Computed values

bare β-Ga2O3(010), ordered monolayer of the phosphonic acid C10H6F17O3P (R-PO(OH)2 → RPO3H* + H*, R = 1H,1H,2H,2H-perfluorodecyl, H* on a surface anion), 2.91 molecules per nm², 2 per cell / optB88-vdW on rev-vdW-DF2 geometries (remark: this kind of calculation missed its lab check; such changes were mostly too negative; protons moved, so the layer isn't quite the equation's product; includes a rearrangement of the surface) / Φ_coated − Φ_uncoated (step in E_vac at zero band bending): 0.64 eV
bare tetragonal SrTiO3(001), TiO2-ended, ordered monolayer of the carboxylic acid C13H26O2 (R-COOH → RCOO* + H*, R = dodecyl, H* on a surface anion), 3.3 molecules/nm², 1 per cell / rev-vdW-DF2 (remark: this kind of calculation missed its lab check; such changes were mostly too negative) / Φ_coated − Φ_uncoated (step in E_vac at zero band bending): -0.95 eV
pristine GaN(10-10), ordered monolayer of the phosphonic acid C10H6F17O3P (R-PO(OH)2 → RPO3H* + H*, R = 1H,1H,2H,2H-perfluorodecyl, H* on a surface anion), 3.04 molecules/nm², 1 per cell / BEEF-vdW on rev-vdW-DF2 geometries (remark: this kind of calculation missed its lab check; such changes were mostly too negative; protons moved, so the layer isn't quite the equation's product) / Φ_coated − Φ_uncoated (step in E_vac at zero band bending): 2.51 eV
hydroxylated monoclinic HfO2(001), with 7.6 bridging OH per nm², ordered monolayer of the silanetriol C12H28O3Si (O-H* + R-Si(OH)3 → O-Si(OH)2R* + H2O, R = dodecyl), 3.79 molecules per nm², 1 per cell / BEEF-vdW on rev-vdW-DF2 geometries (remark: this kind of calculation missed its lab check; such changes were mostly too negative; the silanes aren't cross-linked) / Φ_coated − Φ_uncoated (step in E_vac at zero band bending): -0.46 eV
uncovered (110) surface of SnO2 with the rutile structure, ordered monolayer of the phosphonic acid C6H7O3P (R-PO(OH)2 → RPO3H* + H*, R = phenyl, H* on a surface anion), 3.11 molecules/nm², 2 per cell / r2SCAN+rVV10 on rev-vdW-DF2 geometries (remark: this kind of calculation missed its lab check; sensitive to the slab's thickness; such changes were mostly too negative; a proton has passed between the heads, so the equation gives their average form) / Φ_coated − Φ_uncoated (step in E_vac at zero band bending): -1.83 eV
bare Cu(110), ordered monolayer of the phosphonic acid C18H39O3P (R-PO(OH)2 → RPO3H* + ½ H2, R = octadecyl), 4.46 molecules per nm², 2 per cell / rev-vdW-DF2 (remark: this kind of calculation missed its lab check; such changes were mostly too negative; a thicker slab binds a little more weakly) / work function difference (coated minus uncoated): -0.48 eV
pristine AlN(10-10), ordered monolayer of the carboxylic acid C7H6O2 (R-COOH → RCOO* + H*, R = phenyl, H* on a surface anion), 2.59 molecules/nm², 2 per cell / BEEF-vdW on rev-vdW-DF2 geometries (remark: this kind of calculation missed its lab check; such changes were mostly too negative) / Φ_coated − Φ_uncoated (step in E_vac at zero band bending): -1.55 eV
bare wurtzite ZnO(10-10), ordered monolayer of the amine C18H39N (R-NH2 → RNH2*, R = octadecyl), 2.98 molecules per nm², 1 per cell / r2SCAN+rVV10 on rev-vdW-DF2 geometries (remark: this kind of calculation missed its lab check; such changes were mostly too negative) / Φ_coated − Φ_uncoated (step in E_vac at zero band bending): -2.03 eV
pristine TiN(100), ordered monolayer of the sulfonic acid C4H10O3S (R-SO3H → RSO3* + ½ H2, R = butyl), 4.48 molecules/nm², 2 per cell / optB88-vdW on rev-vdW-DF2 geometries (remark: this kind of calculation missed its lab check; such changes were mostly too negative; noisy by about 0.05 eV) / work function difference (coated minus uncoated): 1.08 eV
pristine RuO2(110), ordered monolayer of the amine C8H19N (R-NH2 → RNH2*, R = octyl), 2.55 molecules/nm², 1 per cell / BEEF-vdW on rev-vdW-DF2 geometries (remark: this kind of calculation missed its lab check; r2SCAN+rVV10's magnetism here may be an artefact; such changes were mostly too negative; without spin, though the layer may be magnetic) / work function difference (coated minus uncoated): -1.74 eV
clean tantalum (110) surface, ordered monolayer of the phosphonic acid C18H39O3P (R-PO(OH)2 → RPO3* + H2, R = octadecyl), 3.72 molecules/nm², 2 per cell / r2SCAN+rVV10 on rev-vdW-DF2 geometries (remark: this kind of calculation missed its lab check; such changes were mostly too negative) / work function difference (coated minus uncoated): -2.87 eV
uncoated θ-TaN(0001) whose outermost layer is Ta, ordered monolayer of the amine C4H11N (R-NH2 → RNH2*, R = butyl), 5.38 molecules/nm², 2 per cell / rev-vdW-DF2 (remark: this kind of calculation missed its lab check; such changes were mostly too negative) / work function difference (coated minus uncoated): -3.14 eV
bare WC(0001), ending in W, ordered monolayer of the thiol C18H38S (R-SH → RS* + ½ H2, R = octadecyl), 3.9 molecules/nm², 2 per cell / r2SCAN+rVV10 on rev-vdW-DF2 geometries (remark: this kind of calculation missed its lab check; such changes were mostly too negative) / work function difference (coated minus uncoated): -2.42 eV
4H-SiC(0001), with one OH on each top Si atom, ordered monolayer of the silanetriol C6H3F5O3Si (O-H* + R-Si(OH)3 → O-Si(OH)2R* + H2O, R = pentafluorophenyl), 4.07 molecules per nm², 2 per cell / BEEF-vdW on rev-vdW-DF2 geometries (remark: this kind of calculation missed its lab check; on the hexagonally stacked one of this polytype's two terraces; such changes were mostly too negative; the silanes aren't cross-linked; the uncoated slab has two close forms, which differ in work function) / Φ_coated − Φ_uncoated (step in E_vac at zero band bending): 0.56 eV
clean rhenium (0001) surface, ordered monolayer of the carboxylic acid C7H6O2 (R-COOH → RCOO* + ½ H2, R = phenyl), 3.81 molecules/nm², 2 per cell / optB88-vdW on rev-vdW-DF2 geometries (remark: this kind of calculation missed its lab check; such changes were mostly too negative; noisy by about 0.05 eV; a ring has leant over, and binds through its carbons) / work function difference (coated minus uncoated): -1.44 eV
clean nickel (111) surface, ordered monolayer of the carboxylic acid C5H10O2 (R-COOH → RCOO* + ½ H2, R = butyl), 4.81 molecules/nm², 1 per cell / BEEF-vdW on rev-vdW-DF2 geometries (remark: this kind of calculation missed its lab check; such changes were mostly too negative) / work function difference (coated minus uncoated): -1.36 eV
uncovered (110) surface of TiO2 with the rutile structure, ordered monolayer of the amine C12H27N (R-NH2 → RNH2*, R = dodecyl), 5.23 molecules/nm², 2 per cell / r2SCAN+rVV10 on rev-vdW-DF2 geometries (remark: this kind of calculation missed its lab check; sensitive to the slab's thickness; such changes were mostly too negative; not every molecule is bonded to the surface) / Φ_coated − Φ_uncoated (step in E_vac at zero band bending): -1.79 eV
bare Rh(111), ordered monolayer of the phosphonic acid C2H7O3P (R-PO(OH)2 → RPO3H* + ½ H2, R = ethyl), 4.02 molecules per nm², 1 per cell / rev-vdW-DF2 (remark: this kind of calculation missed its lab check; such changes were mostly too negative) / work function difference (coated minus uncoated): -1.62 eV
α-quartz SiO2(10-10) with 7.6 vicinal silanols per nm², ordered monolayer of the aminosilane C12H29NSi (O-H* + R-SiMe2(NMe2) → O-SiMe2R* + HNMe2, R = octyl), 2.55 molecules/nm², 2 per cell / rev-vdW-DF2 (remark: this kind of calculation missed its lab check; such changes were mostly too negative) / Φ_coated − Φ_uncoated (step in E_vac at zero band bending): -1.09 eV
clean molybdenum (110) surface, ordered monolayer of the phosphonic acid C6H2F5O3P (R-PO(OH)2 → RPO3H* + ½ H2, R = pentafluorophenyl), 2.86 molecules/nm², 1 per cell / rev-vdW-DF2 (remark: this kind of calculation missed its lab check; such changes were mostly too negative) / work function difference (coated minus uncoated): -0.77 eV
pristine RuAl(110), ordered monolayer of the carboxylic acid C13H10O2 (R-COOH → RCOO* + ½ H2, R = biphenyl-4-yl), 3.19 molecules/nm², 2 per cell / rev-vdW-DF2 (remark: this kind of calculation missed its lab check; r2SCAN+rVV10's magnetism here may be an artefact; such changes were mostly too negative) / work function difference (coated minus uncoated): -0.99 eV
hexagonal La2O3, clean (0001) surface, ordered monolayer of the alcohol C8H18O (R-OH → RO* + H*, R = octyl, H* on a surface anion), 4.99 molecules/nm², 2 per cell / r2SCAN+rVV10 on rev-vdW-DF2 geometries (remark: this kind of calculation missed its lab check; such changes were mostly too negative; includes a rearrangement of the surface) / Φ_coated − Φ_uncoated (step in E_vac at zero band bending): -0.87 eV
clean titanium (0001) surface, ordered monolayer of the amine C12H27N (R-NH2 → RNH2*, R = dodecyl), 3.85 molecules/nm², 2 per cell / r2SCAN+rVV10 on rev-vdW-DF2 geometries (remark: this kind of calculation missed its lab check; r2SCAN+rVV10's magnetism here may be an artefact; such changes were mostly too negative; without spin, though the layer may be magnetic) / work function difference (coated minus uncoated): -2.62 eV
bare α-Al2O3(0001), ordered monolayer of the carboxylic acid C12H22O2 (R-COOH → RCOO* + H*, R = undec-10-enyl, H* on a surface anion), 3.41 molecules per nm², 2 per cell / BEEF-vdW on rev-vdW-DF2 geometries (remark: this kind of calculation missed its lab check; such changes were mostly too negative) / Φ_coated − Φ_uncoated (step in E_vac at zero band bending): -0.56 eV
pristine NiAl(110), ordered monolayer of the thiol C12H10S (R-SH → RS* + ½ H2, R = biphenyl-4-yl), 3.46 molecules/nm², 2 per cell / BEEF-vdW on rev-vdW-DF2 geometries (remark: this kind of calculation missed its lab check; such changes were mostly too negative) / work function difference (coated minus uncoated): -1.10 eV
bare m-WO3(001) surface, ordered monolayer of the carboxylic acid C7H5F9O2 (R-COOH → RCOO* + H*, R = 1H,1H,2H,2H-perfluorohexyl, H* on a surface anion), 3.69 molecules/nm², 2 per cell / BEEF-vdW on rev-vdW-DF2 geometries (remark: this kind of calculation missed its lab check; such changes were mostly too negative; protons moved, so the layer isn't quite the equation's product) / Φ_coated − Φ_uncoated (step in E_vac at zero band bending): -0.62 eV
clean gold (111) surface, ordered monolayer of the carboxylic acid C7H6O2 (R-COOH → RCOO* + ½ H2, R = phenyl), 4.58 molecules/nm², 2 per cell / rev-vdW-DF2 (remark: this kind of calculation missed its lab check; such changes were mostly too negative; without the herringbone reconstruction) / work function difference (coated minus uncoated): -1.09 eV
clean niobium (110) surface, ordered monolayer of the thiol C12H26S (R-SH → RS* + ½ H2, R = dodecyl), 5.21 molecules/nm², 2 per cell / rev-vdW-DF2 (remark: this kind of calculation missed its lab check; such changes were mostly too negative) / work function difference (coated minus uncoated): -2.29 eV
pristine MgO(100), ordered monolayer of the phosphonic acid C8H19O3P (R-PO(OH)2 → RPO3H* + H*, R = octyl, H* on a surface anion), 3.25 molecules/nm², 2 per cell / optB88-vdW on rev-vdW-DF2 geometries (remark: this kind of calculation missed its lab check; such changes were mostly too negative) / Φ_coated − Φ_uncoated (step in E_vac at zero band bending): 0.99 eV
bare CoSi2(111), ending in a Si-Co-Si trilayer, ordered monolayer of the amine C10H6F17N (R-NH2 → RNH2*, R = 1H,1H,2H,2H-perfluorodecyl), 3.28 molecules per nm², 2 per cell / BEEF-vdW on rev-vdW-DF2 geometries (remark: this kind of calculation missed its lab check; such changes were mostly too negative) / work function difference (coated minus uncoated): -1.83 eV
bare rutile GeO2(110), ordered monolayer of the phosphonic acid C10H6F17O3P (R-PO(OH)2 → RPO3H* + H*, R = 1H,1H,2H,2H-perfluorodecyl, H* on a surface anion), 3.74 molecules per nm², 2 per cell / r2SCAN+rVV10 on rev-vdW-DF2 geometries (remark: this kind of calculation missed its lab check; sensitive to the slab's thickness; such changes were mostly too negative; a proton has passed between the heads, so the equation gives their average form) / Φ_coated − Φ_uncoated (step in E_vac at zero band bending): -0.73 eV
clean iridium (111) surface, ordered monolayer of the thiol C12H10S (R-SH → RS* + ½ H2, R = biphenyl-4-yl), 3.93 molecules/nm², 2 per cell / r2SCAN+rVV10 on rev-vdW-DF2 geometries (remark: this kind of calculation missed its lab check; such changes were mostly too negative) / work function difference (coated minus uncoated): -1.97 eV